| Compound | Case | Functional | Remark | Ti 2p3/2 BE shift from the substrate signal [eV] | Ti 2p3/2 core-level shift excluding final-state screening, relative to the same line of the substrate [eV] | Core-hole screening contribution to the Ti 2p3/2 BE shift relative to the substrate signal [eV] |
|---|---|---|---|---|---|---|
| bare TiN(100) | surface Ti atom (bonded to 5 N, and to O of the adsorbate; 0.1 Å below the adsorbate-free surface's top heavy atom; one of 4 alike) beside intact adsorbed Mo(CO)6, coverage 0.86 per nm² | r²SCAN ΔSCF on r²SCAN+rVV10 geometries | its lab check passed, but had no case like this | 0.21 | 0.30 | -0.09 |